Simulation summary

compound; case; theory; remark; log10 of the uptake rate on oxidised W over that on SiOCH (250 °C); log10 of the uptake rate on oxidised W over that on SiOCH (350 °C)
amorphous WO3 with 4.1 OH per nm² (a model of tungsten's native oxide) versus methylated amorphous SiO2 (a model of SiOCH), with 2.8 Si-CH3 and 1.4 OH per nm²; "initial uptake of bis(ethylcyclopentadienyl)ruthenium after the inhibitor (dimethylamino)trimethylsilane (100 Pa; a layer with a one-molecule gap in each cell wherever it stays, which leaves SiOCH with none), precursor at 10 Pa"; transition-state theory on HSE06-D3(BJ)//r2SCAN+rVV10 (no better than guessing on published processes); "r2SCAN+rVV10 missed its lab check on sticking probabilities; first steps on ideal surfaces, not a film's selectivity; one patch of a glass that a learned potential made; the slab may have a lower form; this approach missed its lab check on selectivity; uptake on SiOCH may be too high; uptake on oxidised W may be too low"; -9.2; -8.5